DFT results

According to r2SCAN, ZrScMgLi3N4 in #8 has a D_calc of 3.79 g/cc, a decomposition energy ΔE_d (compound minus competing phases) of 49 meV per atom and an atomization energy per atom of 4.81 eV/atom.